First-principles data

1. Ga3Sb2P(010) surface in Imm2, No. 44, 12.5 Å thin film: PBEsol specific surface energy 0.56 J/m2
2. tetragonal LaVO4 in I41/amd, (110) surface, 10.5 Å film: r2SCAN specific surface energy 0.76 J/m2
3. CoGe(110) surface in Pm-3m, No. 221, 6.1 Å thin film: AM05 (remark: doubtful: it includes the strain energy of another functional's geometry) specific surface energy 0.91 J/m2
4. Cu3Mg(11-20) surface in R-3m, No. 166, 4.1 Å thin film: PBEsol specific surface energy 1.24 J/m2
5. trigonal Bi2Mg3(11-20) surface, 9.4 Å thin film: revPBE+D3(BJ) specific surface energy 0.82 J/m2
6. θ-Al2O3 in C2/m, (100) surface, 22.7 Å film: SevenNet-0 (machine-learned potential) specific surface energy 0.59 J/m2; vs observed: Al2O3 (phase not stated): mean surface energy = 0.905 J/m² (face)
7. CrNb4N5(110) surface in I4/mmm, No. 139, 8.6 Å thin film: r2SCAN (remark: not the ground state; doubtful: it includes the strain energy of another functional's geometry) specific surface energy 1.25 J/m2
8. MgTe3(100) surface in P-42_1m, No. 113, 15.5 Å thin film: PBEsol (remark: doubtful: the cells may differ in a second way, such as a distortion that only some of them made, so their differences needn't come from the stated change) specific surface energy -0.11 J/m2